DFT results

Compound  Space group  System  Theory  Quadrupole coupling eQVzz/h of ⁶⁷Zn [MHz]  Net spin on the atom (in its Voronoi cell) [electrons]
ZnO  -  Pt_Zn defect, charge +1, spin 1/2, about Cs symmetry, nucleus: Zn with 4 O at 1.96 to 2.01 Å, 3.05 Å from the atom with the most spin, mean of 2 alike  PBEsol on HSE06 geometries  8.15  0.014
InGaZnO4  P2/m  Zn_In defect, Ga and Zn ordered in rows, charge +1, spin 1, on the In site with 6 O at a mean 2.19 Å, about Cs symmetry, nucleus: Zn with 6 O at 2.05 to 2.24 Å, part of the defect, 2.09 Å from the atom with the most spin  DD-PBE0 on HSE06 geometries  12.9  0.029